With r²SCAN, we obtain for AlRhO3 (R3c) a calculated smallest direct band-gap energy Eg,dir of 2.20 eV.

With HSE06, we obtain for MgIrAl2 (P42/mnm, no. 136) a calculated bandgap of 0.00 eV.

Calculations on MgBeTi2V2O8 (C2221) (gap: HSE06, wavelength: 589, thickness: 30) with r²SCAN+U yield a calculated Kane energy at the minimum direct band gap of 0.02 eV.

Calculations on Ta7Sb(110) (F4132, no. 210) with r²SCAN yield a surface energy σ of 2.49 J/m².